First-principles data

Task: estimate the PBEsol on HSE06 geometries result for a Hf substitutional on Ga adjacent to a vacancy on the Ga sublattice in beta-Ga2O3 (space group C2/m, monoclinic) (charge 0, spin 1, on the Ga site with 4 O at a mean 1.84 Å and the Ga site with 4 O at a mean 1.84 Å, about C2h symmetry, nucleus: Ga with 4 O at 1.82 to 1.86 Å, 4.28 Å from the atom with the most spin, mean of 2 alike).
Answer: ⁶⁹Ga quadrupole coupling constant 14.8 MHz and spin-up minus spin-down electron count in the atom's Voronoi cell -0.001 electrons

Q: What does r2SCAN on HSE06 geometries give for a Mn substitutional on Ga adjacent to a vacancy on the Ga sublattice in GaN (charge +2, spin 5/2, about Cs symmetry, nucleus: Ga with 4 N at 1.92 to 2.00 Å, 3.17 Å from the atom with the most spin, mean of 2 alike) (remark: a state with opposed spins is lower; the ground state is unsure)?
A: The ⁶⁹Ga quadrupole coupling constant is 26.6 MHz and the spin-up minus spin-down electron count in the atom's Voronoi cell is 0.011 electrons.